## SrRuO3 (I4/mcm), +1.5% biaxial strain in the (110) plane, other dimensions held
DFT-PBEsol results
density of states within about 0.2 eV of the Fermi level: 0.511 states/eV per atom
spin polarisation near the Fermi level: -20.75 %
largest spin moment on one atom: 1.191 μB
energy relative to the unstrained cell: 6.552 meV/atom
mean in-plane stress, positive in tension: 6.143 GPa
lab value: unstrained SrRuO3 (perovskite, Pnma): ordered moment 1.4 μB (for Ru, neutron diffraction)

## Ge2C3 (#160)
rev-vdW-DF2 results
density of states within about 0.2 eV of the Fermi level: 0.130 states/eV per atom

## osbornite (titanium mononitride), +2% (110) biaxial strain
DFT-PBEsol results
density of states within about 0.2 eV of the Fermi level: 0.420 states/eV per atom
mean Fermi velocity: 7.018 10⁵ m/s
energy relative to the unstrained cell: 13.71 meV/atom
mean in-plane stress, positive in tension: 11.53 GPa

## NiCdSe2 (#160)
DFT-r2SCAN results
density of states within about 0.2 eV of the Fermi level: 0.454 states/eV per atom
mean Fermi velocity: 3.530 10⁵ m/s
spin polarisation near the Fermi level: -31.94 %
largest spin moment on one atom: 1.161 μB

## Pb3Na (#123), -2.25% (110) biaxial strain
DFT-PBEsol results
remark: doubtful
density of states within about 0.2 eV of the Fermi level: 0.502 states/eV per atom
mean Fermi velocity: 5.556 10⁵ m/s
energy relative to the unstrained cell: 4.016 meV/atom

## Ta2CSi (#59)
r²SCAN+SOC results
density of states within about 0.2 eV of the Fermi level: 0.456 states/eV per atom

## Cu3Au-type Ir3Sc
DFT-r2SCAN results
density of states within about 0.2 eV of the Fermi level: 0.985 states/eV per atom
shear modulus (Hill average): 123.7 GPa
Young's modulus (Hill average): 321.3 GPa
elastic constant C11: 358.7 GPa
elastic constant C12: 218.5 GPa
elastic constant C44: 181.0 GPa

## Sn2PdCu2Ag3 (#160)
WC results
density of states within about 0.2 eV of the Fermi level: 0.295 states/eV per atom

## Cr2ZrHf2N5 (#139)
rSCAN results
density of states within about 0.2 eV of the Fermi level: 0.293 states/eV per atom
spin polarisation near the Fermi level: 23.02 %
largest spin moment on one atom: 2.977 μB

## CuCeSrO4 (#107), under an applied pressure of 10 GPa
DFT-PBE results
remark: doubtful
density of states within about 0.2 eV of the Fermi level: 0.503 states/eV per atom

## AgCd (#221), fixed MgAg cell
r²SCAN+rVV10 results
density of states within about 0.2 eV of the Fermi level: 0.235 states/eV per atom
mean Fermi velocity: 15.32 10⁵ m/s
shear modulus (Hill average): 26.62 GPa
Young's modulus (Hill average): 74.28 GPa
elastic constant C11: 124.0 GPa
elastic constant C12: 114.8 GPa

## AuIn3P4 (#47)
DFT-r2SCAN results
density of states within about 0.2 eV of the Fermi level: 0.341 states/eV per atom

## NdPd2Si2 (I4/mmm), +2.4% biaxial strain in the (001) plane, other dimensions held
DFT-r2SCAN results
density of states within about 0.2 eV of the Fermi level: 0.689 states/eV per atom
spin polarisation near the Fermi level: 17.20 %
largest spin moment on one atom: 2.814 μB

## fcc gold
DFT-PBEsol results
density of states within about 0.2 eV of the Fermi level: 0.286 states/eV per atom
mean Fermi velocity: 13.36 10⁵ m/s
shear modulus (Hill average): 25.43 GPa
Young's modulus (Hill average): 72.74 GPa
elastic constant C11: 191.9 GPa
elastic constant C12: 163.6 GPa
lab value: shear modulus 27 GPa (polycrystal, pure, annealed), Young's modulus 79 GPa (fcc), C11 192.44 GPa (single crystal, 296.5 K), C12 163.8 GPa (fcc, single crystal, 298 K)

## AuCu2Sb (#216)
DFT-r2SCAN results
density of states within about 0.2 eV of the Fermi level: 0.407 states/eV per atom
mean Fermi velocity: 5.475 10⁵ m/s

## rock-salt LaSe (Fm-3m)
TPSS results
density of states within about 0.2 eV of the Fermi level: 0.605 states/eV per atom
mean Fermi velocity: 6.834 10⁵ m/s